DFT results

## Mg₂SiGeP₂As₂ (C2)
PET-MAD-S 1.6 (machine-learned potential) results
energy of mixing from MgSiPAs and MgGePAs in the I212121 structure: -1.409 meV/atom